Calculated properties

Cu substituting for Si at the coincidence interface of tetragonal MoSi2(110) with Ti(0001), one impurity atom per 0.71 nm², near-coincidence match of 4:9 surface cells, in-plane rotation 0.1°, misfit accommodated by straining the titanium 2.8% and 2.5% by DFT (r2SCAN) (remark: not checked against measurements; an idealized interface, with no sites tried inside the Ti; a lower structure may exist; a lower, rearranged form isn't counted; the conductor would break within itself first) -> free-surface segregation energy from a substitutional site in bulk MoSi2 (negative if bound), solute on the MoSi2 fracture surface -0.87 eV
Al substituting for Si at the coincidence interface of tetragonal MoSi2(110) with β-Si3N4(0001), one solute atom per 0.53 nm², matched at 3:1 surface cells, rotated by 29.9°, Si3N4 strained by 3.1% and 2.8% by DFT (r2SCAN) (remark: not checked against measurements; an idealized interface, with no sites tried inside the Si3N4; the fracture surfaces are metastable) -> free-surface segregation energy from a substitutional site in bulk MoSi2 (negative if bound), solute on the MoSi2 fracture surface -0.21 eV